Calculated properties

## Sr3CaRe2N6 (P-3m1)
r2SCAN shifted to the HSE06 gap results
ordinary-ray index of refraction at a wavelength of 589 nm: 2.41
refractive index n in the crystallographic c direction at λ = 589 nm: 2.29

## AsCaFeO₅ (P2₁2₁2₁, no. 19)
r2SCAN+U shifted to the HSE06 gap results
refractive index at 589 nm for light polarized along a: 2.07
index of refraction along b at a wavelength of 589 nm: 1.89
refractive index n in the crystallographic c direction at λ = 589 nm: 1.94